{"compound": "CsCl-type SrO", "method": "a calculation of effective masses (r2SCAN on HSE06's structure, without spin-orbit coupling)", "minimum eigenvalue of the hole effective-mass tensor [m0]": 0.97, "largest principal effective mass of holes [m0]": 0.97, "separation ΔE between the top valence band and the next lower band at the hole band edge [eV]": 1.22, "smallest splitting between the lowest and next conduction bands near the conduction band minimum [eV]": 0.00, "smallest energy separation to the next band among states near the valence band maximum [eV]": 0.00}
{"compound": "Cs2BiReO6", "space_group": "R3", "method": "r²SCAN", "mean atomic volume [Å3/atom]": 21}
{"compound": "ScHfN2", "space_group": "Fd-3m", "method": "r²SCAN", "net magnetization [μB/atom]": 0.0}
{"compound": "rhombohedral AgSbTe2", "method": "r2SCAN+rVV10", "volumetric mass density [g/cc]": 7.24, "cohesive energy of the solid [eV atom⁻¹]": 2.84, "DOS at E_F [per eV per atom]": 0.246, "measured": "AgSbTe2 (Fm-3m): density 7.12 g/cm³ (composition may be Ag19Sb29Te52)"}
{"compound": "CaMg2Bi2", "space_group": "P-3m1", "system": "temperature: 300", "method": "Boltzmann equation in PET-MAD (on a structure that the potential relaxed and DFT didn't)", "phonon mean free path at 50% cumulative lattice thermal conductivity at 300 K (BTE, machine-learning potential) [nm]": 54.4}
{"compound": "Nb2RuH", "space_group": "I4/mcm", "method": "r²SCAN", "ΔH_f [eV atom⁻¹]": -0.2}
{"compound": "hexagonal BaTiS3", "space_group": "P63/mmc", "method": "r²SCAN", "inverse absorption coefficient α⁻¹ at 30.4 nm from time-dependent density functional theory [nm]": 45.1, "inverse absorption coefficient α⁻¹ at 58.4 nm from time-dependent density functional theory [nm]": 7.0, "TD-DFT reflectivity R at λ = 30.4 nm [%]": 0.24, "TD-DFT reflectivity R at λ = 58.4 nm [%]": 22.0, "attenuation length at λ = 30.4 nm normalized to its value at λ = 58.4 nm": 6.4}
{"compound": "YScCl3", "space_group": "C2/m", "method": "r2SCAN+rVV10", "mean atomic volume [Å3/atom]": 24}
{"compound": "CaLuPd2", "space_group": "P4/mmm", "method": "r²SCAN", "volumetric mass density [g/cc]": 8.49, "formation energy with respect to competing phases [meV per atom]": -9, "cohesive energy of the solid [eV atom⁻¹]": 4.49, "DOS at E_F [per eV per atom]": 0.51}
{"compound": "Zr3SnO8", "space_group": "P2", "method": "r²SCAN", "maximum thickness-extensional electromechanical coupling k_t² [%]": 1.1, "maximum longitudinal piezoelectric strain coefficient [pC/N]": 9.5, "e_33,max [C/m²]": 0.75, "maximum e31,f [C/m²]": 1.10, "piezoelectric voltage coefficient g_33 along the direction of its maximum [mV m/N]": 44.0, "max. harvester FoM e31,f²/ε [GPa]": 5.5}
{"compound": "Mg6HgCd2", "space_group": "P-62m", "method": "phonons alone in PBEsol, at 300 K", "electronic mean free path ℓ at T = 300 K [nm]": 16.4}
{"compound": "Rh3Be2", "space_group": "I4/mmm", "method": "r²SCAN", "mean atomic volume [Å3/atom]": 11}
{"compound": "YCo2Si2", "space_group": "I4/mmm", "system": "element: Y", "method": "r2SCAN+rVV10, harmonic", "1D u_rms(Y) at 298 K (r2SCAN) [Å]": 0.063}
{"compound": "Ho3Mg2P4", "space_group": "R-3m", "system": "element: Mg", "method": "r²SCAN", "mean screening shift of the Mg 2p3/2 core level [eV]": 0.66}
{"compound": "Cu2InCrS4", "space_group": "Pm", "method": "r²SCAN", "net magnetization [μB/atom]": 0.0}
{"compound": "ZrGeTe4", "space_group": "Cmc21", "system": "element: Te", "method": "r2SCAN, initial state alone", "mean initial-state Te 3d5/2 core-level binding energy [eV]": 571.93, "range of initial-state Te 3d5/2 binding energies across sites [eV]": 0.86}
{"compound": "monoclinic Ga2Se3", "method": "r2SCAN+rVV10 with independent particles and r2SCAN+rVV10's gap, where absorption reaches 1 per μm", "photon energy at α = 1 × 10⁴ cm⁻¹ [eV]": 1.85}
{"compound": "LuBiS2I2", "space_group": "Pmmn", "method": "HSE", "computed band gap [eV]": 2.2}
{"compound": "TiVBe2Si2", "space_group": "P-3m1", "method": "r²SCAN", "mean atomic volume [Å3/atom]": 12}
{"compound": "Pt3P2S8", "space_group": "P-3m1", "method": "r2SCAN+D4", "mean atomic volume [Å3/atom]": 24}
{"compound": "Cs2KBiO4", "space_group": "Pmmn", "method": "a learned potential, harmonic, on a structure that the potential relaxed and DFT didn't", "lowest Γ-point optical phonon frequency from a machine-learned potential (negative if imaginary) [cm^-1]": 29, "MLIP highest zone-center phonon frequency without the non-analytical correction [cm^-1]": 656, "lowest phonon frequency at cell-doubling wavevectors from a machine-learning potential (negative if imaginary) [cm^-1]": -14, "most negative phonon frequency (MLIP, 0 if no imaginary modes) [cm^-1]": -14, "maximum phonon frequency (machine-learning potential) [cm^-1]": 666}
{"compound": "La5AcIn2", "space_group": "I4/mmm", "method": "r²SCAN", "ΔH_f [eV atom⁻¹]": -0.4}
{"compound": "K2Te3", "space_group": "Immm", "method": "HSE", "computed band gap [eV]": 1.3}
{"compound": "Li2Au", "space_group": "P6/mmm", "method": "r²SCAN", "volumetric mass density [g/cc]": 7.87, "cohesive energy of the solid [eV atom⁻¹]": 2.64, "DOS at E_F [per eV per atom]": 0.345}